Computed values

crystal	system	method	remark	result
diamond cubic Si	H interstitial neighboring a C interstitial, charge 0, C1 symmetry, local vibrational mode: the 3rd highest of 7, a bend or wag of H across its bond to C	PBEsol at r2SCAN's lattice	-	harmonic wavenumber (64-site cell, one k-point) 878 cm-1
H-covered 3C-SiC(001)-2×1	band of the bend of SiH bonded to two C and Si (the higher in wavenumber of 2 such; 3 modes per cell) at the reacting site before the step CH3(g) + H* → CH4(g) (at a surface Si atom), 1.5 nm² supercell	PBEsol	less sure, as it couples to atoms that were held	harmonic wavenumber (intensity-weighted mean) 707 cm-1
β-Si<sub>3</sub>N<sub>4</sub>(0001) surface terminated with 6.0 NH<sub>2</sub> and 6.0 NH per nm²	band of the symmetric N-H stretch of NH2 bonded to Si (2 modes per cell) at the reacting site after the step N-MoF5* + NH3 → N-MoF4(NH2)* + HF (earlier: MoF6 binds at N-H and loses F as HF; one surface proton had also moved), 1.5 nm² supercell	PBEsol	such values missed their lab check in r2SCAN+rVV10; the product may have lower forms	harmonic wavenumber (intensity-weighted mean) 3401 cm-1
hydroxylated α-Al2O3(0001), with 15.3 bridging OH per nm²	gain peak (mostly the O-H stretch of hydrogen-bonded OH bonded to two Al) in the infrared difference spectrum (after less before, reacting groups only, field normal to the surface, 20 cm-1 line width) of the step O-MoF5* + H2O → O-MoF4(OH)* + HF (earlier: MoF6 binds at O-H and loses F as HF), 1.4 nm² cell	r2SCAN+rVV10	such values missed their lab check in r2SCAN+rVV10; the product may have lower forms	harmonic wavenumber 3746 cm-1
hydroxylated α-cristobalite SiO<sub>2</sub>(101) (single silanols, 4.9 OH/nm²)	band of the skeletal bend at N bonded to two C and Mo (mixed with the skeletal bend at Mo bonded to three N and O; one mode per cell) at the reacting site after the step O-H* + Mo(NtBu)2(NMe2)2 → O-Mo(NtBu)2(NMe2)* + HNMe2, 1.6 nm² supercell	r2SCAN+rVV10	such values missed their lab check in r2SCAN+rVV10; the product may have lower forms	harmonic wavenumber 334 cm-1; harmonic wavenumber with D in place of H 291 cm-1
hydroxylated monoclinic HfO2(-111), with 2.3 terminal OH and 2.3 bridging OH per nm²	band of the O-H stretch of hydrogen-bonded OH bonded to two Hf (the highest in wavenumber of 3 such; one mode per cell) at the reacting site after the step (O)2HfCl2* + H2O → (O)2HfCl(OH)* + HCl (earlier: HfCl4 binds at O-H and loses Cl as HCl, then the grafted group loses Cl as HCl to another O-H), 1.3 nm² cell	rev-vdW-DF2	such values missed their lab check in r2SCAN+rVV10; the product may have lower forms	harmonic wavenumber 3491 cm-1
otherwise H-saturated Ge(110) surface	band of the bend of GeH bonded to three Ge (4 modes per cell) at the reacting site before the step Si2H6(g) → Si2H5* + H* (at two bonded surface atoms (bare Ge and bare Ge)), 1.4 nm² supercell	PBEsol	-	harmonic wavenumber (intensity-weighted mean) 541 cm-1
gaseous GeCl2⁺	doublet, cation of: germanium dichloride	ωB97X-D3(BJ)	-	harmonic wavenumber (mode 1 of 3 in ascending order) 138 cm-1; harmonic wavenumber (mode 2 of 3 in ascending order) 449 cm-1; harmonic wavenumber (mode 3 of 3 in ascending order) 509 cm-1